PBEsol predicts that a neutral Pt vacancy (site 2 of 2) in BaSrPt2Sb6 (space group C2) (30-atom cell, from the pure elements) (remark: doubtful: it includes the strain energy of another functional's geometry) has a defect formation energy of 0.77 eV.

PBE gives a neutral Te vacancy defect (VTe) (site 5 of 6) in a sheet of Bi3SbTe6 (20-atom cell) a thickness d from the bottommost to the topmost atom of 7.484 Å, an average outward breathing displacement of the defect's nearest neighbours of -0.069 Å and a maximum change in position of a host atom of 0.212 Å.

PBE predicts that TaV (space group Pm-3m) has a density of states within about 0.4 eV of the Fermi energy of 1.522 states/eV per atom.

rVV10 predicts that substitutional Br on the Te site (BrTe) (site 4 of 4) in Mo4SSe3Te4 (space group P3m1) (1 in 12) has a substitutional energy of 0.23 eV.

PBEsol gives substitutional Au on the Sn site (AuSn) (site 2 of 2) in Pb2Sn4Se3Te3 (space group P2/m) (1 in 8) a substitutional energy of 1.18 eV.

MACE-MPA-0+D3(BJ) (machine-learned potential) gives a neutral Mo vacancy defect (VMo) in a sheet of MoSe2 (36-atom cell, Se-rich) a defect formation energy of 1.84 eV.

PBEsol gives Fe2TeSO8F2 (space group C2) a max. atomic spin moment m_s of 3.704 μB.

r2SCAN+rVV10 predicts that a (111)-oriented surface of CuAl3 (space group Pm-3m) (9.0 Å film) (remark: doubtful: it includes the strain energy of another functional's geometry) has an E_surf of 0.97 J/m^2.

r²SCAN gives a (100) slab of ThPd2Si2 (about 10 Å thick, with Ni for the outermost Pd) a work function of 3.91 eV.

PBEsol gives a (010)-oriented surface of HfZrO4 (space group Pmmn) (7.1 Å film) an electron affinity (EA) of 2.36 eV.

PBE+D3(BJ) predicts that a two-dimensional crystal of Hf2SnS6 (space group C2/m) (2 layers) has a conduction-band effective mass of 0.45 m₀.

LDA gives a (0001)-oriented surface of delta-Ni2Al3 (space group P-3m1) (4.9 Å film) a work function of 4.45 eV.

LDA predicts that a (110)-oriented surface of CoCuAl2 (space group P4/mmm) (4.0 Å film) (remark: doubtful: it includes the strain energy of another functional's geometry) has an E_surf of 2.19 J/m^2.

r²SCAN gives a (100)-oriented surface of La2Rh2Cd (space group P4/mbm) (7.6 Å film) a work function of 2.40 eV.

LAK gives S substituting for Te (site 3 of 5) in Mg2BeCd2Te5 (space group Cm) (1 in 15) a calculated largest spacing between adjacent energy levels near the Fermi level of 2.019 eV and a calculated gap between the highest occupied and lowest unoccupied levels of 2.019 eV.

PBEsol predicts that a (11-20)-oriented surface of SnSiC2 (space group R3m) (10.0 Å film) has an E_surf of 2.02 J/m^2.

r2SCAN+D3(BJ) gives a (100)-oriented surface of ZrTiO4 (space group I-4m2) (7.8 Å film) an E_surf of 0.94 J/m^2.

PBEsol predicts that substitutional Hg on the Zn site (HgZn) in Zn2Al3 (space group C2/m) (1 in 14) has a substitutional energy of 0.35 eV.

r2SCAN+D3(BJ)-ATM gives substitutional P on the Si site (PSi) in 3C-SiC (1 in 27) a substitutional energy of 1.55 eV.

PBE gives substitutional Si on the Ga site (SiGa) (site 2 of 2) in InGa2AlO6 (space group R3) (1 in 8) a lattice parameter a of 5.104 Å, a unit-cell edge length c of 13.93 Å, an average nearest-neighbor distance at the 6-coordinate dopant site of 1.838 Å and a change in average atomic volume of 0.203 %.

SevenNet-l3i5 (machine-learned potential) gives Fe3Rh3SiGe2 (space group P-6) an enthalpy of formation of -0.35 eV per atom.

PBEsol predicts that WGeSi (space group Cmcm) (remark: doubtful: it includes the strain energy of another functional's geometry) has an enthalpy of formation of -0.20 eV per atom.

PBE predicts that a neutral Zr vacancy defect (VZr) in Be5Zr (space group P6/mmm) (54-atom cell) has a density of states within about 0.4 eV of the Fermi energy of 0.296 states/eV per atom.

HSE06 predicts that SnSiO4 (space group Cmmm) (under +2% of biaxial strain in the (001) plane ({001} on the underlying tetragonal axes)) has a calculated largest spacing between adjacent energy levels near the Fermi level of 3.683 eV and a calculated gap between the highest occupied and lowest unoccupied levels of 3.683 eV.

rev-vdW-DF2 gives a (100)-oriented surface of PbFBr (space group P4/nmm) (8.3 Å film) (remark: doubtful: it includes the strain energy of another functional's geometry) an E_surf of 0.38 J/m^2.

r2SCAN+rVV10 gives substitutional Au on the Cu site (AuCu) in Pt3CuAl4 (space group R3) (1 in 4) (remark: doubtful: it includes the strain energy of another functional's geometry) a substitutional energy of -0.09 eV.

mBJ gives a neutral O vacancy defect (VO) (site 3 of 3) in B-Ta2O5 (28-atom cell) a calculated largest spacing between adjacent energy levels near the Fermi level of 2.219 eV and a calculated gap between the highest occupied and lowest unoccupied levels of 1.505 eV. In experiments on undoped Ta2O5 (phase not stated), the band gap is 4.0 eV (approximate).

r2SCAN+D3(BJ) gives perovskite KMgF3 (remark: doubtful) a hole effective mass (harmonic mean over directions) of 2.495 m₀.

PBE predicts that neutral Te on the Sb site (TeSb) (site 2 of 2) in a sheet of GeSb2Te4 (28-atom cell) has a thickness d from the bottommost to the topmost atom of 11.31 Å, an average outward breathing displacement of the defect's nearest neighbours of 0.129 Å and a maximum change in position of a host atom of 0.694 Å.

PBEsol gives a neutral Zr vacancy defect (VZr) in Ce2ZrS6 (space group P-3m1) (36-atom cell) a net spin magnetic moment per cell of 2 μB and a max. atomic spin moment m_s of 0.328 μB.

PBE predicts that a neutral N vacancy defect (VN) (site 2 of 6) in Ga5AlN6 (space group Cm) (24-atom cell) (remark: doubtful) has a net spin magnetic moment per cell of 0.291 μB and a max. atomic spin moment m_s of 0.014 μB.

PBE+D3(BJ) predicts that a two-dimensional crystal of BiSbSeTe2 (space group R3m) (1 layer) has a cleavage energy E_cl of 0.47 J/m^2.